First-principles data

- Ru [Fm-3m], in uniaxial strain normal to (110), lateral lattice held: PBEsol (remark: past the first instability in r2SCAN) true stress at 24% elongation 55.0 GPa, true stress at 27% elongation 53.7 GPa